rev-vdW-DF2//r2SCAN+rVV10 gives the reaction C2H3O2* + HCl → AcOH + Cl* at a full inhibitor layer of acetic acid (bound by AcOH + OH* → C2H3O2* + H2O; 0.7 per nm²) on methyl-functionalized amorphous SiO2 (model of SiOCH) with 2.8 Si-CH3/nm² and 1.4 OH/nm² (1.45 nm² cell) (remark: r2SCAN+rVV10 missed its lab check on layers' densities and losses; one patch of a glass that a learned potential made; the slab may have a lower form) an energy of the adsorbed products relative to the separated reactants of -0.32 eV, an E(separated products) − E(separated reactants) of 0.02 eV and an energy of desorption of the volatile product of 0.34 eV. transition-state theory on rev-vdW-DF2//r2SCAN+rVV10 predicts that the reaction [C7H5O2]* + HfCl4 → Cl* + [C7H5O2]HfCl3* at a full inhibitor layer of benzoic acid (bound by PhCOOH → C7H5O2* + ½ H2; 2.0 per nm²) on clean (110) surface of tungsten (1.48 nm² cell, gas at 10 Pa) (remark: not checked against measurements; a higher saddle may lie on the way; from a constrained structure, not a true saddle; the constraint may raise the top; with estimated vibrations) has a log10 of the first-order rate constant for reaction of the adsorbed species, in s⁻¹, at 250 °C of 7.7.